DFT results

At the PBEsol level, Y₄LaAl₅ (P4/mmm) (remark: without LO-TO splitting) shows a top optical phonon of 236 cm-1.